Calculated properties

[r²SCAN+rVV10] Zr2SnSSe5 in Cm: calculated band gap = 0.2 eV